* Ag2ZrSn in P4/mmm: DFT (r2SCAN) interband contribution to ε2 at 0.5 eV 50, interband contribution to ε2 at 0.75 eV 28, interband contribution to ε2 at 1 eV 21, interband contribution to ε2 at 1.25 eV 16, interband contribution to ε2 at 1.5 eV 13, interband contribution to ε2 at 2 eV 14
* SrLa3Cr4O12 in Cm: r2SCAN+U mean atoms-in-molecules (AIM) charge on Sr 1.61 e, mean atoms-in-molecules (AIM) charge on La 2.15 e, mean atoms-in-molecules (AIM) charge on Cr 1.92 e, mean atoms-in-molecules (AIM) charge on O -1.31 e